Calculated properties

Zn3Ge [Immm] | DFT (PBEsol) | formation enthalpy 0.13 eV per atom
Hf$_2$ZrBa$_3$O$_9$ [P4/mmm, No. 123], pressurized to 3 GPa | DFT (PBEsol) (remark: doubtful) | reciprocal of the direction-averaged inverse hole effective mass 1.192 m_e
Ge$_2$HgS$_2$Te [P$\bar{3}$m1, No. 164], pressurized to 4.5 GPa | hybrid DFT (HSE06) (remark: doubtful) | computed energy band gap 0.24 eV
Bi$_2$NaLiS$_4$ [P2/m, No. 10] | DFT-LDA (remark: doubtful: it includes the strain energy of another functional's geometry) | formation enthalpy -0.84 eV per atom
Au$_3$AgNb$_6$ [Amm2, No. 38] | r2SCAN+SOC | formation enthalpy -0.14 eV per atom
CoIrSc$_4$ [P4/mmm, No. 123] | MACE-MPA-0 (machine-learned potential) | elastic modulus C$_{44}$ 31.83 GPa | Poisson's ratio from the Hill-averaged bulk and shear moduli 0.292 | longitudinal acoustic velocity (polycrystalline average) 4.327 km/s | transverse sound velocity v$_t$ of the polycrystalline aggregate 2.345 km/s | Debye temperature from elastic constants 288.7 K
SnAlFe$_{14}$ [Cmmm, No. 65], +2% (010) biaxial strain | DFT (PBEsol) | average volume per atom 11.9 Å³/atom
Cr$_2$Nb$_5$ [R$\bar{3}$m, No. 166], using the Nb$_5$Mo$_2$ cell parameters | DFT (r2SCAN) | DOS near E$_F$ (about ±0.2 eV) 1.136 states/eV per atom